First-principles data

organosilicate glass (SiCOH) with CH3/Si = 1/3 (Si30C10O55H30 model), reaction Si-CH3 + HCl → Si-Cl + CH4 of one molecule with one Si-CH3 bond, product configuration for a single 1.84 Å bond chosen for a low saddle-point energy, initial neighbours 3 O and 1 C for the attacked Si, 3 H and 1 Si for the leaving C, angles to the bond at the latter 111°, 111° and 111° by r2SCAN+rVV10 (remark: the glass is a bond-switching model) => distance between the attacked Si and the Cl of the molecule 2.03 angstrom